Computed values

Mg3YCu3, slab cut parallel to the (0001) plane, thickness: approx. 9 Å, indexing: ordered cell; HSE06; calculated band-gap energy 0.0 eV
TiRh2Fe in C2/m; r2SCAN (remark: doubtful: it relaxed to a cell whose proportions differ from the given one's by over 8%); density of states N(E) averaged over approximately EF ± 0.4 eV 0.695 states/eV per atom; degree of spin polarisation around EF -72.79 %; G_VRH 75.49 GPa; E_VRH 202.4 GPa; elastic stiffness constant C11 285.0 GPa; elastic stiffness constant C12 165.4 GPa
Rh2Al3 in P-3m1, (10-10) surface plane, 10.8 Å thick film; SevenNet-0 (machine-learned potential); surface energy per unit area 2.0 J/m^2
Sr3AlO4F in I4/mcm, germanium at the aluminum position, sublattice concentration 1/4; PET-OMat-S (machine-learned potential); substitution energy 4.1 eV